First-principles data

formula; case; theory; remark; ionisation energy [eV]
InGaSe3; sheet, +2% uniaxial strain in its plane, at right angles to a shortest lattice vector, other dimensions held; DFT (LDA); doubtful; 6.39
In5GaTe2Se4; 2D slab, isotropic in-plane strain of +1.5%; revPBE; doubtful; 5.49
WRe2S3Se3; 2D slab, isotropic in-plane strain of -2%; DFT-PBEsol; doubtful; 4.42
molybdic anhydride; 2D slab; HSE06@PBE; -; 9.61
MoSSe; sheet, +2.4% biaxial strain in its plane; DFT-PBEsol; -; 5.60
Ga3Se2S; 2D slab, isotropic in-plane strain of +3%; PBE+D4; -; 5.82
Sn2NBr; 2D slab, in-plane uniaxial ε = +1.6%, ⊥ shortest lattice translation; HSE06@PBE; -; 5.69
ZnSn2O3; 2D slab; DFT-HSE06; -; 5.49
zirconium disulphide; 2D slab, in-plane uniaxial ε = +2.4%, ⊥ shortest lattice translation; HSE06@PBE; -; 6.92
stannic sulfide; 2D slab; PBE0@PBE; -; 7.67
nickelous chloride; 2D slab; DFT-HSE06; -; 7.92
MoSeTe; 2D slab; optB88-vdW; doubtful; 3.48